* ScIn2AlN4 (R3m): vdW-DF3-opt2 electron effective mass m* 0.37 m₀
* TaNb2CN2 (P-6m2), W substitutional on Nb (next to 3 C and 3 N), 1 in every 16 substituted: r²SCAN+SOC DOS within ~0.4 eV of EF 0.303 states/eV per atom
* Al6AsSb5 (C2), (100) surface, 12.9 Å film: r2SCAN electron affinity 4.15 eV
* Ca2Pd6As3 (P31m), Cd substitutional on Ca, 1 in every 6 substituted: BEEF-vdW DOS within ~0.4 eV of EF 0.374 states/eV per atom
* Cd4HgS4Se (P1), Bi substitutional on S (site 4 of 4), 1 in every 12 substituted: r2SCAN cell length a 4.234 Å, cell parameter along the b axis 5.989 Å, unit cell dimension c 11.18 Å, avg. dopant–NN distance (4 neighbors) 2.837 Å, ΔV/V (per-atom volumes) 2.517 %
* Ti2Se3 (R-3c): PBEsol (remark: without LO-TO splitting) ω_max(Γ) 310 cm⁻¹
* CaPdAu (C2/m), neutral vacant Ca site, 36-atom simulation cell: r2SCAN DOS within ~0.4 eV of EF 0.341 states/eV per atom
* WC-type NbN (P-6m2), Zn substituting for Nb, 5.56% Zn: r2SCAN DOS within ~0.4 eV of EF 0.216 states/eV per atom
* Co3SiGe2 (P-3m1): MS2 (remark: doubtful: it includes the strain energy of another functional's geometry) formation energy per atom -0.22 eV/atom
* Sc2PtPd (Fm-3m): vdW-DF-cx (remark: doubtful: it includes the strain energy of another functional's geometry) formation energy per atom -1.08 eV/atom
* Nb2CSe2, P substitutional on C in a sheet, 1 in every 9 substituted: PBEsol DOS within ~0.4 eV of EF 0.243 states/eV per atom
* Ir2PdSn4 (R-3m): r2SCAN DOS within ~0.4 eV of EF 0.403 states/eV per atom